DFT-r2SCAN run on Hf2Nb2C3 in R-3m, (10-17) surface finished: E_surf = 2.07 J m-2
DFT-r2SCAN run on Ni2Zr2Si3 in Cmcm, #63, neutral nickel vacancy (V_Ni), Ni-rich limit finished: E_form = 1.70 eV
DFT-r2SCAN run on CoErSi2 in Cmcm, #63 (remark: 4f moments left out) finished: magnetization M = 0.00 μB per atom
DFT-r2SCAN run on Ti5Rh6Al in Immm, (110) surface finished: E_surf = 2.32 J m-2